Crystal	System	Method	Remark	Quadrupole coupling C_Q of ¹⁷O [MHz]
InGaZnO$_4$ in the amorphous phase	O atom (bonded to 1 In and 3 Zn; 2.64 Å from the defect) at an O vacancy holding two H (charge +2; as one H on metal and a hydroxyl; the missing O was bonded to 2 Ga and 1 Zn; nearest metals Ga at 2.0 Å, Zn at 2.1 Å, Ga at 2.5 Å, Ga at 3.1 Å and In at 3.4 Å)	HSE06 on r2SCAN geometries	such values missed their lab check; a learned potential made the glass	-3.01